Calculated properties

Formula & Symmetry & Method & Remark & Result \\
\hline
BN (boron nitride) & P-6m2, No. 187 & r²SCAN+rVV10//rev-vdW-DF2 & not checked against measurements & heat of formation at 298 K from α-rhombohedral boron and N2 gas at 1 bar, with harmonic phonons -1.367 eV/atom \\
β-PtO2 & Pnnm & rev-vdW-DF2 & not checked against measurements & ΔH_f(298 K) from Pt(s) and O2(g, 1 bar), harmonic approximation -0.597 eV/atom \\
CuO (cupric oxide) & P42/mmc, No. 131 & optB88-vdW//rev-vdW-DF2 & not checked against measurements; open d shells are described poorly without a U & ΔH_f(298 K) from Cu(s) and O2(g, 1 bar), harmonic approximation -0.748 eV/atom \\
pyrite-type platinum diphosphide & - & rev-vdW-DF2 & not checked against measurements & enthalpy of formation at 298 K from solid Pt and black phosphorus (harmonic approximation) -0.712 eV/atom \\